Relaxed structures from a DFT study of C on Si's site near the interface of SiO2 on 4H-SiC(1-100)

They can include metastable forms and reference structures, such as a clean host or a free molecule. Learned potentials proposed many of the starting structures, and made any amorphous part.

A periodic cell (C81H4O69Si111, charge +1, net moment 1 μB), relaxed in r2SCAN:
265
Lattice="12.3112 0 0 0 10.0772 0 -0.1149 0.7693 25.09" pbc="T T T"
Si 7.523 5.152 0.128
C 4.581 6.972 0.216
C 7.767 7.049 0.154
H 3.053 9.993 0.156
Si 10.722 5.121 0.331
Si 1.509 5.316 0.312
C 4.464 5.261 0.284
C 1.469 7.188 0.253
C 10.722 7.019 0.353
C 5.895 4.623 0.978
Si 6.029 2.691 1.085
Si 12.293 2.651 1.137
Si 3.057 2.806 1.114
C 9.094 4.54 1.102
C 3.159 4.738 1.141
Si 3.049 7.723 1.149
Si 6.125 7.72 1.088
Si 9.152 2.692 1.201
C -0.002 4.542 1.157
Si 9.189 7.778 1.213
Si 12.271 7.776 1.197
C 3.052 9.599 1.181
C 6.147 9.607 1.163
C 12.225 9.647 1.184
C 9.178 9.656 1.168
Si 1.505 0.195 2.025
Si 4.58 0.187 2.024
C 1.538 2.103 2.006
C 4.538 2.084 2.008
C 7.59 2.095 2.032
C 10.727 2.091 2.048
Si 7.637 0.186 2.082
Si 10.713 0.197 2.088
Si 6.067 5.211 2.856
Si 9.152 5.208 2.894
Si 12.271 5.203 2.934
Si 3.062 5.261 2.941
C 3.042 7.141 2.938
C 6.139 7.105 2.872
C 9.189 7.108 2.936
C 12.268 7.104 2.94
Si 1.507 2.709 3.801
Si 4.56 2.705 3.799
Si 7.628 2.705 3.808
Si 10.726 2.708 3.817
C 1.51 4.599 3.811
C 4.573 4.595 3.815
C 7.617 4.592 3.773
C 10.71 4.596 3.794
Si 7.648 7.74 3.822
Si 10.734 7.739 3.839
Si 1.5 7.754 3.83
Si 4.588 7.756 3.8
C 1.491 9.642 3.808
C 4.585 9.64 3.806
C 7.657 9.627 3.839
C 10.723 9.627 3.842
Si 3.035 0.187 4.701
Si 6.112 0.189 4.712
Si 9.19 0.187 4.731
Si 12.269 0.191 4.715
C 3.031 2.081 4.695
C 6.101 2.08 4.688
C 9.182 2.083 4.698
C 12.27 2.088 4.692
Si 1.497 5.229 5.602
Si 4.577 5.227 5.589
Si 7.64 5.226 5.573
Si 10.721 5.227 5.584
C 1.497 7.124 5.604
C 4.587 7.123 5.577
C 7.657 7.118 5.588
C 10.731 7.118 5.604
Si 3.028 2.707 6.471
Si 6.112 2.705 6.46
Si 9.193 2.708 6.482
Si 12.263 2.71 6.475
C 3.038 4.598 6.49
C 6.109 4.593 6.462
C 9.188 4.597 6.467
C 12.257 4.599 6.48
Si 3.045 7.744 6.487
Si 6.121 7.747 6.479
Si 9.195 7.746 6.494
Si 12.266 7.746 6.503
C 3.034 9.633 6.477
C 6.12 9.634 6.48
C 9.2 9.635 6.498
C 12.268 9.634 6.489
C 4.575 2.08 7.325
C 1.482 2.082 7.354
C 7.652 2.082 7.35
C 10.736 2.091 7.386
Si 1.492 10.265 7.377
Si 4.576 10.262 7.358
Si 7.66 10.266 7.375
Si 10.738 10.269 7.395
Si 6.112 5.226 8.235
C 6.135 7.119 8.244
Si 3.04 5.225 8.282
Si 9.196 5.23 8.257
Si 12.251 5.229 8.275
C 3.05 7.119 8.27
C 9.2 7.123 8.266
C 12.261 7.121 8.284
Si 1.474 2.7 9.129
Si 4.581 2.707 9.083
Si 7.653 2.71 9.123
C 1.476 4.59 9.148
C 7.646 4.597 9.096
Si 4.611 7.734 9.146
C 4.586 9.619 9.122
C 7.671 9.636 9.146
Si 10.74 2.716 9.183
C 4.597 4.596 9.164
C 10.717 4.607 9.203
Si 1.501 7.745 9.158
Si 7.665 7.751 9.156
Si 10.72 7.75 9.187
C 1.489 9.632 9.155
C 10.746 9.64 9.175
C 3.04 2.05 9.915
C 6.099 2.073 9.961
C 9.186 2.081 10.021
Si 3.049 10.23 10.012
Si 6.118 10.266 10
C -0.027 2.099 10.109
Si -0.035 10.272 10.091
Si 9.208 10.275 10.054
Si 7.638 5.239 10.846
Si 1.473 5.238 10.922
C 1.507 7.128 10.934
C 4.656 7.116 10.93
C 7.672 7.136 10.939
Si 4.638 5.223 10.983
Si 10.712 5.259 11.018
C 10.702 7.151 10.994
Si 3.026 2.702 11.616
Si 6.055 2.68 11.716
C 3.025 4.59 11.745
Si 9.203 2.687 11.794
C 9.112 4.562 11.775
Si 3.101 7.7 11.778
Si -0.041 7.764 11.818
Si 6.166 7.804 11.839
C 3.066 9.572 11.793
C 6.13 9.678 11.767
C 9.214 9.696 11.845
Si -0.026 2.756 11.931
C -0.055 4.65 11.933
C 6.199 4.553 11.858
Si 9.167 7.818 11.883
C -0.029 9.627 11.889
C 4.506 2.092 12.594
C 7.594 2.118 12.638
C 1.604 2.047 12.657
C 10.724 2.088 12.722
Si 1.56 10.217 12.697
Si 4.582 10.278 12.659
Si 7.641 10.327 12.684
Si 10.755 10.293 12.809
O 8.695 4.946 13.145
O 3.278 6.931 13.232
O 12.224 7.102 13.319
Si 7.148 4.458 13.526
Si 2.987 5.339 13.456
O 6.378 7.495 13.466
O 8.968 7.561 13.514
Si 0.074 5.506 13.628
H 10.655 2.487 13.745
O 7.307 2.841 13.883
O 2.114 2.522 13.954
Si 3.759 2.778 14.133
H 4.615 9.819 14.062
O 1.561 5.25 14.196
O 1.728 9.697 14.22
O 7.603 9.718 14.198
O 4.003 4.405 14.324
Si 7.651 8.088 14.348
O 10.829 9.84 14.384
O 11.397 5.079 14.828
O 6.646 5.135 14.866
O 4.198 2.078 15.494
Si 1.769 8.983 15.67
O 2.802 7.723 15.751
O 7.653 7.808 15.941
Si 11.198 9.413 15.913
O 0.242 8.511 15.967
Si 11.373 4.679 16.398
Si 6.132 5.153 16.398
O 11.062 3.091 16.49
O 5.088 6.393 16.494
O 9.959 8.677 16.612
O 2.294 10.091 16.743
O 11.541 0.608 16.836
Si 3.992 7.511 16.85
Si 4.225 2.835 16.928
O 5.53 3.76 16.955
O 3.007 3.884 17.117
O 10.165 5.458 17.116
O 4.63 9.011 17.111
O 0.49 4.93 17.167
O 7.46 5.254 17.264
Si 8.514 8.34 17.251
Si 11.762 2.03 17.492
O 1.007 2.419 17.702
Si 3.595 10.145 17.722
O 4.192 1.563 17.937
Si 1.582 3.929 17.859
Si 8.829 5.525 18.025
O 7.783 9.621 17.986
O 3.241 7.098 18.236
O 8.69 7.134 18.358
O 11.144 2.164 18.975
O 8.929 4.353 19.163
O 3.176 9.598 19.194
O 1.861 4.313 19.408
Si 8.05 10.186 19.515
Si 3.338 8.023 19.565
O 9.631 9.789 19.617
O 7.944 1.767 19.806
O 4.832 7.795 20.132
Si 8.622 3.226 20.321
O 11.725 8.154 20.343
O 2.115 7.62 20.522
O 7.052 9.296 20.508
Si 11.371 2.178 20.578
Si 10.716 9.382 20.736
Si 1.297 4.351 20.921
Si 6.133 8.033 21.05
O 9.978 2.807 21.115
O 0.305 3.074 21.107
O 0.436 5.729 21.084
Si 0.631 7.339 21.083
O 11.58 10.718 21.074
O 6.965 6.636 21.169
O 7.816 4.137 21.438
O 9.708 8.971 21.936
O 2.576 4.267 21.983
Si 7.8 5.613 22.121
O 9.234 6.409 22.35
O 5.515 8.198 22.541
O 0.575 7.896 22.596
Si 9.368 7.879 23.03
O 2.943 8.851 23.136
Si 2.839 4.604 23.554
Si 4.481 8.742 23.631
O 7.271 5.453 23.661
Si 1.403 8.772 23.65
O 0.788 10.297 23.692
O 4.968 10.315 23.782
O 7.626 0.87 23.857
O 10.488 0.864 23.885
O 1.501 5.465 23.904
O 8.004 8.251 23.904
H 10.682 5.483 24.01
O 4.159 5.55 24.017
O 10.605 8.138 24.069
Si 6.141 1.045 24.549
Si 11.984 1.036 24.547
Si 9.054 1.2 24.58
O 2.911 3.3 24.56
O -0.092 2.656 24.748
O 5.891 2.656 24.726
O 9.055 2.822 24.789

A periodic cell (C81H4O69Si111, charge +1, net moment 1 μB), relaxed in r2SCAN:
265
Lattice="12.3112 0 0 0 10.0772 0 -0.1149 0.7693 25.09" pbc="T T T"
C 4.869 5.445 0.029
Si 7.607 5.2 0.123
C 4.696 6.968 0.139
H 3.042 9.951 0.149
C 7.779 7.084 0.175
Si 10.702 5.139 0.336
Si 1.426 5.296 0.334
C 1.479 7.163 0.256
C 10.736 7.028 0.374
C 5.889 4.684 0.906
Si 12.266 2.624 1.148
Si 6.01 2.704 1.05
C 9.087 4.541 1.111
Si 3.053 7.67 1.142
Si 6.187 7.754 1.071
C 6.146 9.632 1.144
Si 2.999 2.749 1.151
Si 9.145 2.694 1.2
C 12.247 4.513 1.165
Si 9.213 7.767 1.196
Si 12.265 7.75 1.199
C 3.06 9.556 1.175
C 12.216 9.622 1.185
C 9.173 9.661 1.167
C 2.79 4.573 1.346
Si 1.489 0.143 2.032
Si 4.582 0.181 2.016
C 1.498 2.038 2.022
C 4.527 2.091 1.996
C 7.566 2.116 2.015
Si 7.636 0.198 2.072
Si 10.703 0.183 2.09
C 10.706 2.078 2.055
Si 9.141 5.216 2.904
Si 6.049 5.254 2.853
C 3.044 7.116 2.933
C 6.132 7.131 2.859
C 9.185 7.111 2.939
C 12.267 7.09 2.948
Si 3.005 5.242 3.017
Si 12.246 5.189 2.951
Si 1.483 2.685 3.818
Si 4.55 2.701 3.799
Si 7.609 2.711 3.801
Si 10.709 2.699 3.824
C 4.563 4.593 3.802
C 7.591 4.6 3.758
C 10.687 4.587 3.804
Si 1.49 7.735 3.835
Si 7.651 7.746 3.815
Si 10.726 7.729 3.839
Si 4.585 7.758 3.796
C 1.483 9.619 3.817
C 4.575 9.64 3.799
C 7.646 9.635 3.83
C 10.713 9.618 3.844
C 1.458 4.577 3.867
Si 3.026 0.178 4.701
Si 6.104 0.188 4.708
Si 9.18 0.185 4.728
Si 12.256 0.176 4.72
C 3.02 2.075 4.693
C 6.088 2.08 4.682
C 9.162 2.083 4.693
C 12.249 2.073 4.702
Si 1.471 5.219 5.638
Si 4.569 5.226 5.592
Si 7.625 5.229 5.571
Si 10.706 5.223 5.594
C 1.491 7.112 5.61
C 4.579 7.122 5.572
C 7.647 7.121 5.582
C 10.723 7.113 5.606
Si 3.018 2.701 6.474
Si 6.101 2.703 6.46
Si 9.178 2.705 6.482
Si 12.247 2.702 6.484
C 3.029 4.593 6.492
C 6.098 4.591 6.46
C 9.17 4.594 6.465
C 12.233 4.591 6.5
Si 3.037 7.74 6.489
Si 6.115 7.747 6.477
Si 9.186 7.744 6.492
Si 12.257 7.74 6.507
C 3.025 9.628 6.476
C 6.111 9.633 6.475
C 9.189 9.633 6.495
C 12.258 9.627 6.492
C 4.565 2.077 7.324
C 7.639 2.08 7.349
C 1.471 2.078 7.354
C 10.72 2.087 7.388
Si 1.483 10.26 7.377
Si 4.568 10.259 7.357
Si 7.65 10.264 7.374
Si 10.727 10.265 7.396
Si 6.103 5.225 8.236
C 6.126 7.117 8.241
Si 3.034 5.222 8.288
Si 9.184 5.228 8.26
Si 12.236 5.225 8.289
C 3.043 7.116 8.27
C 9.191 7.122 8.265
C 12.253 7.117 8.287
Si 1.465 2.697 9.132
Si 4.573 2.704 9.084
Si 7.643 2.707 9.125
C 7.635 4.595 9.095
Si 4.605 7.733 9.146
C 4.578 9.617 9.12
C 7.662 9.634 9.145
Si 10.728 2.713 9.188
C 1.467 4.588 9.15
C 4.589 4.593 9.165
C 10.703 4.604 9.208
Si 1.494 7.743 9.159
Si 7.657 7.749 9.156
Si 10.711 7.748 9.188
C 1.481 9.629 9.155
C 10.737 9.638 9.175
C 3.031 2.048 9.913
C 6.09 2.071 9.959
C 9.175 2.079 10.021
Si 3.042 10.228 10.011
Si 6.111 10.264 9.999
C -0.037 2.098 10.109
Si -0.043 10.271 10.09
Si 9.199 10.274 10.054
Si 7.631 5.236 10.847
Si 1.467 5.236 10.925
C 1.502 7.127 10.935
C 4.651 7.115 10.929
C 7.666 7.135 10.939
Si 4.633 5.221 10.984
Si 10.702 5.258 11.023
C 10.696 7.151 10.995
Si 3.02 2.7 11.616
Si 6.051 2.678 11.717
C 3.02 4.589 11.745
Si 9.193 2.686 11.797
C 9.107 4.562 11.772
Si 3.097 7.7 11.776
Si -0.046 7.764 11.818
Si 6.16 7.803 11.839
C 3.06 9.57 11.791
C 6.123 9.676 11.765
C 9.208 9.696 11.846
Si -0.032 2.755 11.935
C 6.192 4.552 11.857
C 12.25 4.651 11.935
Si 9.162 7.818 11.882
C -0.034 9.627 11.888
C 4.5 2.09 12.591
C 7.587 2.118 12.634
C 1.597 2.049 12.655
C 10.717 2.09 12.721
Si 1.557 10.22 12.694
Si 4.576 10.277 12.655
Si 7.634 10.33 12.681
Si 10.751 10.295 12.807
O 8.688 4.947 13.143
O 3.275 6.93 13.229
O 12.221 7.104 13.319
Si 7.145 4.454 13.524
Si 2.986 5.338 13.453
O 6.374 7.499 13.468
O 8.965 7.564 13.515
Si 0.074 5.508 13.629
H 10.646 2.487 13.744
O 7.293 2.84 13.886
O 2.112 2.524 13.955
Si 3.757 2.777 14.129
H 4.609 9.818 14.059
O 1.561 5.252 14.196
O 1.729 9.704 14.219
O 7.598 9.723 14.196
O 4.002 4.404 14.323
Si 7.648 8.093 14.347
O 10.834 9.846 14.385
O 11.405 5.088 14.839
O 6.652 5.143 14.863
O 4.204 2.08 15.49
O 2.815 7.729 15.742
Si 1.779 8.988 15.665
O 7.659 7.821 15.943
Si 11.21 9.421 15.912
O 0.253 8.519 15.97
Si 11.392 4.691 16.409
Si 6.15 5.156 16.395
O 11.078 3.104 16.503
O 5.102 6.394 16.498
O 9.974 8.681 16.613
O 2.308 10.093 16.742
O 11.551 0.616 16.84
Si 4.005 7.514 16.838
Si 4.245 2.839 16.92
O 5.553 3.76 16.952
O 3.032 3.894 17.114
O 10.19 5.474 17.132
O 4.646 9.013 17.103
O 0.51 4.937 17.18
Si 8.525 8.352 17.247
O 7.481 5.256 17.259
Si 11.786 2.038 17.493
O 1.034 2.423 17.692
Si 3.614 10.15 17.713
O 4.21 1.568 17.932
Si 1.609 3.933 17.855
Si 8.845 5.539 18.026
O 7.812 9.643 17.984
O 3.247 7.104 18.222
O 8.693 7.147 18.358
O 11.187 2.18 18.985
O 8.947 4.372 19.171
O 3.203 9.604 19.19
O 1.904 4.304 19.41
Si 3.37 8.028 19.547
Si 8.09 10.205 19.51
O 9.671 9.805 19.611
O 7.985 1.784 19.816
O 4.879 7.795 20.084
Si 8.658 3.246 20.33
O 11.769 8.173 20.335
O 2.165 7.622 20.529
O 7.088 9.312 20.499
Si 11.41 2.191 20.586
Si 10.75 9.394 20.736
Si 1.335 4.359 20.916
Si 6.167 8.046 21.017
O 11.614 0.654 21.081
O 10.021 2.833 21.119
O 0.35 3.082 21.125
O 0.477 5.736 21.071
Si 0.669 7.349 21.07
O 6.987 6.648 21.173
O 7.857 4.157 21.454
O 9.741 8.986 21.93
O 2.623 4.295 21.996
Si 7.844 5.641 22.123
O 9.264 6.44 22.358
O 5.504 8.226 22.491
O 0.612 7.881 22.587
Si 9.401 7.915 23.052
O 2.946 8.874 23.154
Si 2.848 4.609 23.569
Si 4.496 8.801 23.578
O 7.297 5.482 23.667
Si 1.4 8.763 23.659
O 0.788 10.285 23.699
O 4.977 10.361 23.747
O 7.631 0.894 23.845
O 10.488 0.865 23.882
O 1.546 5.492 23.915
O 8.011 8.276 23.881
H 10.657 5.489 24.019
O 4.208 5.617 24.056
O 10.661 8.136 24.055
Si 6.152 1.071 24.533
Si 11.979 1.018 24.554
Si 9.059 1.205 24.582
O 2.965 3.332 24.573
O 5.883 2.682 24.691
O -0.089 2.639 24.754
O 9.059 2.829 24.787

A periodic cell (C81H4O69Si111, charge +1, net moment 1 μB), relaxed in r2SCAN:
265
Lattice="12.3112 0 0 0 10.0772 0 -0.1149 0.7693 25.09" pbc="T T T"
C 4.589 7.368 0.04
Si 7.65 5.148 0.222
C 7.724 7.047 0.218
C 1.474 7.184 0.204
H 2.995 10.073 0.166
Si 10.719 5.137 0.349
Si 1.363 5.28 0.284
C 10.719 7.029 0.359
C 2.954 4.614 1.04
Si 6.151 7.801 1.008
Si 2.979 2.735 1.098
C 9.136 4.53 1.149
Si 3.025 7.801 1.095
C 6.158 9.688 1.126
Si 6.137 2.659 1.213
Si 9.192 2.684 1.243
Si 12.268 2.651 1.163
C 12.233 4.534 1.201
Si 9.203 7.751 1.2
Si 12.266 7.76 1.167
C 9.173 9.644 1.169
C 12.213 9.634 1.184
C 3.018 9.665 1.186
O 6.343 4.452 1.257
Si 1.47 0.194 2.042
Si 4.582 0.212 2.005
C 1.5 2.074 2.033
C 4.552 2.137 1.988
Si 7.66 0.178 2.091
Si 10.711 0.176 2.097
C 7.648 2.075 2.101
C 10.731 2.07 2.086
Si 3.069 5.254 2.823
C 6.151 7.092 2.799
Si 6.156 5.223 2.949
Si 9.197 5.212 2.937
Si 12.276 5.201 2.95
C 3.059 7.138 2.864
C 9.212 7.104 2.946
C 12.283 7.101 2.929
C 4.601 4.597 3.736
Si 1.512 2.708 3.805
Si 4.569 2.705 3.798
Si 10.744 2.697 3.847
C 1.541 4.599 3.784
C 7.663 4.588 3.823
C 10.731 4.585 3.83
Si 1.514 7.739 3.805
Si 4.594 7.746 3.754
Si 7.672 7.73 3.805
Si 10.754 7.731 3.838
C 1.497 9.627 3.811
C 4.596 9.639 3.779
C 7.661 9.614 3.839
Si 7.662 2.694 3.863
C 10.732 9.617 3.851
Si 3.044 0.179 4.689
Si 6.119 0.18 4.707
Si 9.203 0.173 4.739
Si 12.281 0.18 4.723
C 3.045 2.078 4.686
C 6.108 2.077 4.689
C 9.204 2.072 4.73
C 12.287 2.08 4.708
C 4.6 7.124 5.542
Si 1.521 5.225 5.583
Si 4.591 5.231 5.561
Si 7.669 5.226 5.611
Si 10.742 5.223 5.606
C 1.517 7.117 5.586
C 7.667 7.115 5.579
C 10.748 7.113 5.605
Si -0.03 2.705 6.486
Si 3.044 2.701 6.467
Si 6.121 2.701 6.466
Si 9.212 2.702 6.507
C -0.028 4.595 6.48
C 3.06 4.593 6.467
C 6.117 4.59 6.452
C 9.211 4.592 6.49
Si -0.026 7.739 6.498
Si 3.058 7.741 6.47
Si 6.132 7.744 6.467
Si 9.21 7.742 6.492
C -0.03 9.628 6.492
C 3.048 9.629 6.466
C 6.128 9.63 6.473
C 9.211 9.629 6.503
C 4.586 2.076 7.325
C 1.501 2.079 7.355
C 7.661 2.079 7.354
C 10.755 2.087 7.398
Si 1.508 10.26 7.375
Si 4.587 10.258 7.355
Si 7.669 10.261 7.375
Si 10.753 10.264 7.4
Si 6.119 5.224 8.233
C 6.143 7.116 8.233
Si 3.057 5.222 8.273
Si 9.212 5.228 8.273
Si 12.27 5.225 8.277
C -0.034 7.118 8.28
C 3.064 7.117 8.255
C 9.211 7.12 8.264
Si 1.49 2.697 9.132
Si 4.592 2.703 9.085
Si 7.662 2.707 9.129
C 1.495 4.587 9.144
C 7.654 4.595 9.093
Si 4.622 7.732 9.139
C 4.596 9.615 9.118
C 7.68 9.633 9.144
Si 10.755 2.713 9.193
C 4.607 4.593 9.16
C 10.735 4.605 9.208
Si 1.516 7.742 9.152
Si 7.675 7.748 9.152
Si 10.734 7.747 9.185
C 1.503 9.629 9.152
C 10.758 9.636 9.175
C 3.054 2.047 9.917
C 6.108 2.07 9.96
C 9.197 2.079 10.021
Si 3.061 10.227 10.012
Si 6.128 10.263 9.998
C -0.012 2.098 10.111
Si -0.021 10.27 10.091
Si 9.218 10.273 10.052
Si 7.646 5.236 10.846
Si 1.486 5.236 10.923
C 1.52 7.126 10.93
C 4.665 7.114 10.923
C 7.681 7.134 10.933
Si 4.648 5.22 10.982
Si 10.724 5.258 11.023
C 10.715 7.151 10.992
Si 3.038 2.699 11.619
Si 6.066 2.676 11.719
C 3.036 4.588 11.746
Si 9.211 2.686 11.798
C 9.123 4.562 11.77
Si 3.112 7.699 11.776
Si -0.028 7.764 11.816
Si 6.174 7.802 11.832
C 3.076 9.569 11.793
C 6.138 9.676 11.762
C 9.224 9.694 11.841
Si -0.013 2.756 11.936
C 6.207 4.55 11.855
C -0.043 4.651 11.938
Si 9.177 7.817 11.878
C -0.017 9.627 11.887
C 4.516 2.09 12.597
C 7.605 2.117 12.632
C 1.613 2.049 12.655
C 10.735 2.09 12.72
Si 1.572 10.221 12.695
Si 4.593 10.276 12.658
Si 7.649 10.329 12.677
Si 10.765 10.294 12.804
O 8.701 4.947 13.141
O 3.287 6.928 13.229
O 12.238 7.106 13.318
Si 7.158 4.451 13.522
Si 2.995 5.337 13.457
O 6.383 7.494 13.459
O 8.974 7.562 13.509
Si 0.082 5.51 13.636
H 10.663 2.483 13.744
O 7.31 2.838 13.884
O 2.124 2.524 13.954
Si 3.768 2.775 14.135
H 4.628 9.815 14.061
O 1.569 5.251 14.201
O 1.734 9.714 14.223
O 7.609 9.72 14.19
O 4.01 4.404 14.328
Si 7.655 8.09 14.338
O 10.834 9.844 14.381
O 11.399 5.101 14.841
O 6.652 5.133 14.859
O 4.201 2.081 15.501
O 2.805 7.742 15.746
Si 1.774 9.004 15.673
O 7.65 7.816 15.932
Si 11.195 9.424 15.913
O 0.247 8.538 15.977
Si 11.359 4.696 16.411
Si 6.129 5.163 16.385
O 11.036 3.11 16.498
O 5.092 6.409 16.466
O 9.963 8.668 16.602
O 11.505 0.623 16.843
Si 4.002 7.525 16.834
O 2.304 10.105 16.753
Si 4.22 2.841 16.933
O 5.514 3.782 16.958
O 2.982 3.865 17.131
O 10.157 5.472 17.148
O 4.644 9.022 17.101
O 0.478 4.934 17.178
Si 8.507 8.365 17.234
O 7.454 5.268 17.256
Si 11.715 2.043 17.509
O 0.96 2.42 17.738
Si 3.612 10.153 17.723
O 4.206 1.57 17.945
Si 1.559 3.923 17.874
O 7.794 9.675 17.937
Si 8.807 5.557 18.036
O 3.265 7.101 18.222
O 8.659 7.168 18.357
O 11.069 2.175 18.982
O 8.871 4.414 19.208
O 3.207 9.598 19.197
O 1.836 4.312 19.422
Si 8.028 10.234 19.473
Si 3.337 8.018 19.556
O 9.6 9.827 19.617
O 7.896 1.812 19.793
O 4.806 7.761 20.179
Si 8.55 3.275 20.346
O 11.688 8.191 20.354
O 7.03 9.317 20.426
O 2.08 7.619 20.466
Si 11.287 2.195 20.587
Si 10.656 9.397 20.753
Si 1.22 4.364 20.913
O 0.375 5.752 21.044
O 11.499 0.666 21.108
O 9.902 2.838 21.135
O 0.22 3.097 21.097
Si 0.604 7.357 21.052
Si 6.098 8.127 21.069
O 6.857 6.712 21.379
O 7.729 4.177 21.479
O 9.631 8.935 21.921
O 2.462 4.258 22.013
Si 7.728 5.628 22.225
O 9.178 6.378 22.425
O 5.493 8.609 22.484
O 0.625 7.889 22.57
Si 9.341 7.873 23.066
O 2.897 9.107 23.063
Si 4.437 9.184 23.527
Si 2.594 4.515 23.614
Si 1.385 8.826 23.615
O 0.724 10.323 23.672
O 4.897 10.747 23.706
O 7.621 0.934 23.842
O 7.23 5.41 23.803
O 10.462 0.867 23.879
O 1.181 5.291 23.924
O 7.959 8.201 23.921
H 10.655 5.469 24.038
O 10.622 8.126 24.035
Si 6.165 1.219 24.539
Si 11.948 1.046 24.559
Si 9.05 1.209 24.594
O 2.781 3.162 24.555
C 4.269 6.82 24.57
O 12.169 2.662 24.773
O 6.026 2.847 24.782
O 9.063 2.829 24.829
C 3.619 5.696 24.752
